Simulation summary

Crystal	Symmetry	Functional	Highest phonon frequency [cm-1]	Mean phonon frequency [cm-1]	Debye temperature of the mean phonon frequency [K]	Widest phonon gap [cm-1]	Zero point energy [meV/atom]	Isochoric specific heat at 298 K [J/(g K)]
RbScSe2O6	#186	r²SCAN	920	332	638	102	61.8	0.506